r²SCAN+rVV10 run on initially bare CoSi2(111), ending in a Si-Co-Si trilayer, after adsorbing 24.6 H per nm², cell area 1.10 nm² (remark: a rebuilt layer, which a real surface needn't reach; from a provisional projection) finished: mean ICOHP of the intact back bonds to Co before the modification (surface Si bonded to 1 H of the added atoms) = -2.12 eV, mean ICOHP of the intact back bonds to Co after the modification (surface Si bonded to 1 H of the added atoms) = -1.90 eV